DFT results

Compound, System, Theory, Remark, Result
CH₃NH(ads) → CH₂NH(ads) + H(ads) on Si-terminated TaSi₂(101̄2), -, harmonic transition-state theory on r2SCAN+rVV10//rev-vdW-DF2, the same calculation in rev-vdW-DF2 missed its lab check on barriers; the surface itself rearranges, "300 °C reverse rate constant per site at unit coverages, log10(k/s⁻¹) 1.9"
short-circuited TaC(111)/HfO₂(001)/TaC(111) capacitor with a polar Pca2_1 film and Ta-terminated electrodes, "8 cation planes thick, rock-salt TaC strained to fit the film, abrupt single-domain model, polarization counted from cubic fluorite, at the interface that the polarization points toward", r2SCAN+rVV10, not checked against measurements, number of contacts per unit area between film O and electrode Ta atoms 10.2 per nm²; shortest O(film)–Ta(electrode) distance 2.10 angstrom; average O(film)–Ta(electrode) contact distance 2.22 angstrom; number of contacts per unit area between film Hf and electrode Ta atoms 30.6 per nm²; shortest Hf(film)–Ta(electrode) distance 2.92 angstrom; average Hf(film)–Ta(electrode) contact distance 3.39 angstrom